cubic barium titanate (Pm3̄m), biaxially strained by +2% in the (001) plane
functional: PET-OMat-S (machine-learned potential)
strain-induced change in total energy: 9.254 meV/atom
mean in-plane stress σ_∥ (positive = tensile): 5.438 GPa

WReS₄ (P6̄m2), constrained to the WReSe₄ lattice
functional: DFT-LDA
density of states N(E) averaged over approximately E_F ± 0.2 eV: 0.445 states/eV per atom

Sr₃Hf₂ZrO₉ (P4/mmm), biaxially strained by +3% in the (001) plane
functional: SevenNet-l3i5 (machine-learned potential)
atomic volume: 15 Å³/atom

MnPS₃ (manganese phosphorus trisulfide), ultrathin sheet
functional: DFT-LDA
remark: not the ground state
largest local spin magnetic moment μ_spin: 4.276 Bohr magnetons

TaW3S8 (Pmm2), -1% biaxial strain in the (010) plane
functional: r2SCAN+D3(BJ)
atomic volume: 18 Å³/atom

HfV₅CN₅ (P3m1)
functional: DFT-LDA
atomic volume: 9 Å³/atom

PtMo₃Te₈ (Pmm2), biaxially strained by +1.5% in the (010) plane
functional: rVV10
lattice parameter a: 3.665 Å
b-axis lattice constant: 13.95 Å
c: 6.419 Å
ρ: 7.608 g/cm^3
mean nearest-neighbor separation: 2.773 Å
shortest Mo–neighbor distance in the first coordination shell: 2.757 Å

CuCo₂InO₄ (C2/m), biaxially strained by +2% in the (001) plane
functional: DFT (PBEsol)
lattice parameter a: 12.61 Å
b-axis lattice constant: 2.900 Å
c: 4.807 Å
ρ: 6.881 g/cm^3
mean nearest-neighbor separation: 1.952 Å
shortest Cu–neighbor distance in the first coordination shell: 2.102 Å

CuAlGeSe₄ (I4̄), under biaxial strain of +2% in the (100) plane, other dimensions fixed
functional: rev-vdW-DF2
calculated direct band gap: 0.861 eV

CdAs (Pbca), under biaxial strain of +1.6% in the (001) plane, other dimensions fixed
functional: PW91
remark: doubtful: the gap is so narrow that the bands may be crossed or inverted
calculated band-gap energy: 0.1 eV

SnZnO₂ (P3m1)
functional: revPBE
atomic volume: 16 Å³/atom

WVS₄ (P6̄m2)
functional: PBE+D3(BJ)
density of states N(E) averaged over approximately E_F ± 0.2 eV: 0.303 states/eV per atom
spin polarisation near the Fermi level: -38.22 %
largest local spin magnetic moment μ_spin: 0.708 Bohr magnetons

TiSiO₄ (titanium orthosilicate) (Cmmm)
functional: PW91+U
CBM effective mass: 0.89 m_0

ordered Hf₀.₅Zr₀.₅O₂ (Cmmm), under biaxial strain of +1.5% in the (001) plane, other dimensions fixed
functional: DFT (PBEsol)
remark: doubtful
directional harmonic mean hole mass ⟨1/m_h*⟩⁻¹: 2.149 m_0

ordered Zn₀.₅Cd₀.₅Se₀.₂₅Te₀.₇₅ (C2)
functional: DFT (PBEsol)
remark: doubtful
static dielectric constant κ: 12

beta-cesium chromium trichloride
functional: DFT (PBEsol)
remark: not the ground state
formation energy: -1.4 eV/atom